{"compound": "CdNaSb", "space_group": "Pnma", "system": "neutral point defect V_Na, 24-atom supercell, referenced to the pure elements", "method": "r2SCAN+SOC", "remark": "doubtful: it includes the strain energy of another functional's geometry", "E_form [eV]": 1.5}
{"compound": "ZnS", "space_group": "R3m", "system": "neutral Zn vacancy (site 1 of 4), 32-atom cell, Zn-rich", "method": "vdW-DF2", "remark": "doubtful: it includes the strain energy of another functional's geometry", "E_form [eV]": 3.5}
{"compound": "CuAu-ordered Ga0.5Al0.5As", "system": "neutral point defect Al_Ga, 32-atom supercell, referenced to the pure elements", "method": "PBE+D3(BJ)", "remark": "doubtful: it includes the strain energy of another functional's geometry", "E_form [eV]": -0.2}
{"compound": "FeLiP", "space_group": "P4/nmm", "system": "neutral point defect V_Li, 24-atom supercell, referenced to the pure elements", "method": "DFT (PBEsol)", "E_form [eV]": 1.7}
{"compound": "ordered P2S1.5Se1.5", "space_group": "Cm", "system": "neutral point defect V_S (3-fold site), 30-atom supercell, referenced to the pure elements", "method": "PBE+D3(BJ)", "E_form [eV]": 1.8}
{"compound": "NbP", "space_group": "P-6m2", "system": "neutral point defect V_P, supercell size: 36 atoms, chemical potential limit: P-rich", "method": "DFT (PBEsol)", "E_form [eV]": 4.2}
{"compound": "Al10Co3PtRh", "space_group": "Pm", "system": "neutral point defect V_Al (site 6 of 10), 30-atom supercell, referenced to the pure elements", "method": "DFT (PBE)", "remark": "doubtful: it includes the strain energy of another functional's geometry", "E_form [eV]": 1.8}
{"compound": "ordered Sn0.2Si0.8C", "space_group": "I-4m2", "system": "neutral point defect V_C (site 1 of 3), 50-atom supercell, referenced to the pure elements", "method": "PBE+D3(BJ)", "remark": "doubtful: it includes the strain energy of another functional's geometry", "E_form [eV]": 4.6}
{"compound": "Cu3Ba2LuO6", "space_group": "P4/mmm", "system": "neutral point defect V_Cu (4-fold site), 48-atom supercell, referenced to the pure elements", "method": "SevenNet-l3i5 (machine-learned potential)", "E_form [eV]": 0.6}
{"compound": "ordered Mg0.5Cd0.5Te", "space_group": "P3m1", "system": "neutral point defect V_Mg, 36-atom supercell, referenced to the pure elements", "method": "PET-OMat-S (machine-learned potential)", "E_form [eV]": 3.1}
{"compound": "ordered W0.5Mo0.5Se1.5Te0.5", "space_group": "P3m1", "system": "neutral point defect Se_Te, 24-atom supercell, referenced to the pure elements", "method": "PET-OMat-S+D3(BJ) (machine-learned potential)", "E_form [eV]": -0.8}
{"compound": "ordered Hf0.125Ti0.875Si", "space_group": "Pm", "system": "neutral point defect V_Si (site 3 of 8), 32-atom supercell, referenced to the pure elements", "method": "DFT (PBE)", "E_form [eV]": 2.5}
{"compound": "ordered Mg0.25Zn0.75S0.5Se0.5", "space_group": "P3m1", "system": "neutral point defect V_S (next to 3 Mg and 1 Zn), 32-atom supercell, referenced to the pure elements", "method": "PBE+D3", "remark": "doubtful: it includes the strain energy of another functional's geometry", "E_form [eV]": 4.1}
{"compound": "Mo3TaS5Te3", "space_group": "Pm", "system": "neutral point defect V_S (site 4 of 5), 24-atom supercell, referenced to the pure elements", "method": "PBE+D3(BJ)", "E_form [eV]": 3.1}
{"compound": "Nb2Ta2HfC5", "space_group": "Cm", "system": "neutral point defect V_C (site 5 of 5), 30-atom supercell, referenced to the pure elements", "method": "revPBE", "remark": "doubtful: it includes the strain energy of another functional's geometry", "E_form [eV]": 0.6}
{"compound": "Sn5Si7", "space_group": "P1", "system": "neutral Si vacancy (site 5 of 7), 24-atom cell, Sn-rich", "method": "DFT (PBEsol)", "remark": "doubtful", "E_form [eV]": 1.9}
{"compound": "ordered W0.25Mo0.75", "space_group": "P4/mmm", "system": "neutral point defect H_i, supercell size: 32 atoms, chemical potential limit: W-rich", "method": "DFT (PBEsol)", "E_form [eV]": 0.6}
{"compound": "Na2S", "space_group": "Pnma", "system": "neutral point defect V_Na (4-fold site), supercell size: 24 atoms, chemical potential limit: S-rich", "method": "DFT (PBEsol)", "E_form [eV]": 1.1}
{"compound": "CuWTi", "space_group": "P3m1", "system": "neutral point defect W_Ti, 27-atom supercell, referenced to the pure elements", "method": "DFT (PBEsol)", "remark": "doubtful: it includes the strain energy of another functional's geometry", "E_form [eV]": 0.0}
{"compound": "TiSSe", "space_group": "P3m1", "system": "neutral point defect V_Ti, 27-atom supercell, referenced to the pure elements", "method": "PET-OMat-S (machine-learned potential)", "remark": "doubtful: it includes the strain energy of another functional's geometry", "E_form [eV]": 5.6}
{"compound": "TiS2", "space_group": "P-3m1", "system": "neutral point defect H_i, supercell size: 27 atoms, chemical potential limit: S-rich", "method": "DFT (LDA)", "remark": "doubtful: it includes the strain energy of another functional's geometry", "E_form [eV]": -0.1}
{"compound": "Li3Na3Cl4I2", "space_group": "P2/m", "system": "neutral point defect V_Cl (site 2 of 2), 24-atom supercell, referenced to the pure elements", "method": "DFT (PBE)", "remark": "doubtful: it includes the strain energy of another functional's geometry", "E_form [eV]": 4.5}
{"compound": "AlGa3In2As6", "space_group": "Pm", "system": "neutral point defect As_In (site 1 of 2), 24-atom supercell, referenced to the pure elements", "method": "DFT (PBEsol)", "remark": "doubtful", "E_form [eV]": 1.5}
{"compound": "ZrRe2", "space_group": "P63/mmc", "system": "neutral Zr vacancy, 36-atom cell, Zr-rich", "method": "DFT (PBE)", "E_form [eV]": 4.3}
{"compound": "RhCu3Al8", "space_group": "C2", "system": "neutral Cu vacancy (next to 8 Al and 2 Cu), 36-atom cell, from the pure elements", "method": "WC", "remark": "doubtful: it includes the strain energy of another functional's geometry", "E_form [eV]": 1.2}
{"compound": "ordered In0.25Al0.75N", "space_group": "P3m1", "system": "neutral point defect V_In, 32-atom supercell, referenced to the pure elements", "method": "MACE-MPA-0 (machine-learned potential)", "E_form [eV]": 4.5}
{"compound": "Fe2MnGe", "space_group": "R-3m", "system": "neutral point defect V_Mn, 32-atom supercell, referenced to the pure elements", "method": "PET-OMat-S (machine-learned potential)", "E_form [eV]": 1.7}
{"compound": "ordered InSb0.75As0.25", "space_group": "P-43m", "system": "neutral point defect As_Sb, 32-atom supercell, referenced to the pure elements", "method": "PW91", "remark": "doubtful: it includes the strain energy of another functional's geometry", "E_form [eV]": -0.2}
{"compound": "ordered Sn0.6Si0.4", "space_group": "Cm", "system": "neutral point defect V_Sn (site 1 of 6), supercell size: 30 atoms, chemical potential limit: Si-rich", "method": "DFT (PBEsol)", "E_form [eV]": 2.6}
{"compound": "GeBiSbSe4", "space_group": "R3m", "system": "neutral point defect Se_i, 28-atom supercell, referenced to the pure elements", "method": "rev-vdW-DF2", "E_form [eV]": 1.5}
{"compound": "B2 AlRu", "space_group": "Pm-3m", "system": "neutral point defect Al_Ru, supercell size: 32 atoms, chemical potential limit: Ru-rich", "method": "DFT (r2SCAN)", "E_form [eV]": 1.5}
{"compound": "ordered W0.75Mo0.25Si2", "space_group": "Pmmm", "system": "neutral point defect V_Si (next to 2 Mo, 5 Si and 3 W), 24-atom supercell, referenced to the pure elements", "method": "DFT (r2SCAN)", "remark": "doubtful: it includes the strain energy of another functional's geometry", "E_form [eV]": 2.9}